Computed values

LAK on r²SCAN geometries predicts that an In atom (bonded to 5 O at 2.05 to 2.19 Å) in amorphous oxide with a metal composition of In:Ga:Zn = 3:1:1 (pristine, quenched model 4) (remark: such values missed their lab check, which had only other elements; a learned potential made the glass) has a quadrupole coupling constant C_Q of ¹¹⁵In of 322 MHz. r2SCAN predicts that an O atom (bonded to 5 Zn; 3.06 Å from the defect) at interstitial H (charge -1; as a hydroxyl; nearest metals Zn at 2.5 Å, Ga at 2.7 Å, Zn at 2.7 Å, In at 2.8 Å and Zn at 2.8 Å) in amorphous InGaZnO4 (a-InGaZnO4) (remark: not checked against measurements; a learned potential made the glass; metals trap two of the electrons, and in HSE06 such forms are almost never as stable as charge +1; includes a lasting rearrangement of the glass; without the cell's charged background, about 0.2 eV higher per unit of positive charge; with the core hole its sign may differ) has a ΔE_B(O 1s, initial state) with respect to the pristine-film O average of 0.39 eV and a defect-induced initial-state shift in the O 1s binding energy of the same atom of 0.13 eV. r²SCAN+rVV10 gives a free-standing (001) slab of polar orthorhombic (Pca21) HfO2 with 6 cation layers (polar c axis, bare surfaces, positive and negative faces defined by the polarization before relaxation) (remark: not checked against measurements) a bulk energy of the parent phase with respect to monoclinic P21/c bulk of 44.8 meV per cation. PBEsol predicts that the band of the antisymmetric Si-H stretch of SiH2 bonded to Cl and Si (one mode per cell) at the reacting site after the step SiH2Cl2(g) → SiH2Cl* + Cl* (at an adatom and the nearest rest atom (bare Si and bare Si)) on clean Si(111)-2×2 with adatoms (1.5 nm² cell) (remark: not checked against measurements; the product may have lower forms) has an out-of-plane IR intensity per cell of 0.0 km/mol. ωB97M-V//ωB97X-D3(BJ) gives gaseous GaMeI2 (name: diiodo(methyl)gallium) (remark: not checked against measurements) an adiabatic ionisation energy of 8.99 eV and an electron affinity (adiabatic) of 1.46 eV. ωB97M-V//ωB97X-D3(BJ) gives gaseous AlHEt2 (name: diethylhydridoaluminium) (remark: not checked against measurements; the ion is at best metastable) an electron affinity (adiabatic) of -0.01 eV and a negative-ion vertical detachment energy of 0.67 eV. RPBE gives the Si adatom on Si-terminated fluorite CoSi2(111) (bulk-terminated, minimum-surface-energy termination) (remark: not checked against measurements; its lowest form is Si on Co's site plus Co adatom; this ideal face wouldn't be stable in equilibrium) an E_form^eff (T = 300 °C, vs. bulk crystal at exact stoichiometry) of -0.53 eV. RPBE + harmonic transition-state theory on rescaled r²SCAN geometries and vibrations gives an excess oxygen atom in a-Ir45Ta55 (avg. over cells, w/o tunneling) (remark: not checked against measurements; a site's energy may be too low, if the glass itself settled; for H in metallic glasses such barriers are mostly above the measured ones; a learned potential made the glass; may be off by several orders of magnitude) a log10 diffusivity (m²/s, 25 °C) of -40.4, a log10 diffusivity (m²/s, 100 °C) of -33.6 and a log10 diffusivity (m²/s, 400 °C) of -21.5. B2GP-PLYP-D3(BJ)//ωB97X-D3(BJ) gives gaseous Mo(MeCp) (name: (methylcyclopentadienyl)molybdenum) (remark: this method's mean absolute error is over its lab check's limit) an adiabatic ionisation energy of 5.42 eV. r2SCAN predicts that D022 Al3Ta (I4/mmm, #139) (at the r2SCAN equilibrium geometry) has a G/A (ballistic) across (001) of 0.134 ×10¹⁵ S/m², a G/A (ballistic) across (100) of 0.118 ×10¹⁵ S/m², a G/A (ballistic) across (110) of 0.115 ×10¹⁵ S/m², a G/A (ballistic) across (101) of 0.126 ×10¹⁵ S/m² and a G/A (ballistic) across (111) of 0.120 ×10¹⁵ S/m². rev-vdW-DF2 predicts that 2,4-dimethyl-1,3-pentadiene adsorbed on bare Cu(111) (molecularly adsorbed at 1.14 per nm²) (remark: the same calculation in r2SCAN+rVV10 missed its lab check) has an energy of adsorption, negative when adsorption is favorable of -0.84 eV. ωB97X-D3(BJ) predicts that the gas-phase reaction HF + cyclo[OSiH2OSiH2OSiH2OSiH2] → HOSiH2OSiH2OSiH2OSiH2F (second reactant: a molecular model of a siloxane ring of four Si; surface modeled: silica) has an entropy of activation at 298 K with respect to the free reactants (singlet channel, 1 bar standard state) of -143.9 J/(mol K) and a ZPE correction to the singlet barrier height measured from the isolated reactants of 3.2 kJ/mol. ωB97X-D3(BJ) gives PtF6 + BH3 → PtHF5 + BH2F (gas-phase ligand exchange) an internuclear separation of the reacting Pt–F bond in the first reactant of 1.82 Å, a Mayer bond index for the Pt-F bond that reacts in the first reactant of 0.93, a Hirshfeld charge q_Pt in reactant 1 of 1.05 e, an internuclear distance of the reacting B–H bond in the second reactant of 1.20 Å, a Mayer bond index for the B-H bond that reacts in the second reactant of 0.98 and a Hirshfeld charge of the boron atom in the second reactant of 0.18 e. HSE06 on r²SCAN geometries predicts that an extra Cu atom in organosilicate glass (SiCOH) with one methyl group to each Si (Fermi level at mid-gap) (remark: not checked against measurements; the glass is a bond-switching model) has an equilibrium charge state of 1 e. ωB97M-V//ωB97X-D3(BJ) predicts that InI⁻ formation by gas-phase elimination of atomic I from InI2⁻ (remark: not checked against measurements) has an energy change on dissociation at 0 K of 3.54 eV. PBEsol on r²SCAN geometries predicts that interstitial Na in ZrN (Fm-3m) (remark: not checked against measurements) has a dissolution energy of Na, referenced to bulk Na of 8.87 eV. r²SCAN-D4//ωB97X-D3(BJ) predicts that Lu–OH bond cleavage in gas-phase Lu(OH) (remark: not checked against measurements; an atom's spin-orbit lowering may be too small) has a bond dissociation energy at 0 K of 5.82 eV. r²SCAN ΔSCF on r²SCAN+rVV10 geometries gives a Cl atom (in Cl3Hf; bonded to Hf; accepting an H bond from O) of the adsorbed product of the step O-H* + HfCl4 → O-HfCl3* + HCl on hydroxylated bixbyite Y2O3(111) surface with 3.1 bridging OH groups per nm² (surface coverage 0.52 nm⁻²) (remark: its lab check passed, but had no case like this; the product may have lower forms) a Cl 2p3/2 core-level binding energy (CLBE, from the surface's pre-adsorption vacuum level, aligned to one measured peak) of 203.01 eV. r2SCAN predicts that Rh (Fm-3m, #225) (compressive loading in the [100] direction, uniaxial stress state) has a minimum phonon frequency over q-points commensurate with a small supercell at a compressive strain of 8% (excluding acoustic modes at Γ, imaginary given as negative) of 2.16 THz and a minimum phonon frequency over q-points commensurate with a small supercell at a compressive strain of 10% (excluding acoustic modes at Γ, imaginary given as negative) of 1.24 THz. PBEsol gives Pt7Cu (Fm-3m, #225) a lattice constant a of 7.7642 Å. When it is measured, a = 7.789 Å (kitagohaite, Ca7Ge type, powder XRD). r²SCAN with HSE06 band edges predicts that the Ni_Si defect in zincblende GeSi (remark: a further charge may be stable; this method missed its lab check) has a highest stable charge state of 0.00 e. HSE06 (partly with r²SCAN force constants) + T-matrix and Boltzmann transport predicts that Te on As's site in zinc-blende InAs (F-43m) (charge +1, no free-carrier scattering) (remark: the same calculation in r2SCAN missed its lab check on dopants that give free carriers; the defect's scattering is probably a little low) has a lattice thermal conductivity (LTC) with 1 × 10^17 defects/cm^3 at T = 300 K of 27.2 W/mK, a κ_L at 300 K with 1 × 10¹⁸ defects/cm³ of 27.1 W/mK, a phonon thermal conductivity at 300 K and a defect density of 1 × 10¹⁹ cm⁻³ of 25.8 W/mK, a lattice thermal conductivity at 300 K for a defect concentration of 1 × 10²⁰ cm⁻³ of 19.7 W/mK and a lattice thermal conductivity κ_L (300 K, 1e21 defects/cm³) of 10.4 W/mK. ωB97M-V//ωB97X-D3(BJ) predicts that gaseous TiH2 (name: titanium dihydride) (remark: not checked against measurements) has a vertical ionization energy of 7.67 eV and an adiabatic IE with rearrangement upon ionization of 6.90 eV. r²SCAN with HSE06 band edges predicts that the B_Al defect in rhombohedral AlF3 (μ_i = μ_i(pure element) for every species) (remark: not checked against measurements) has a formation energy for E_F in the middle of the band gap of 6.59 eV and an equilibrium charge state for a mid-gap Fermi level of 0.00 e.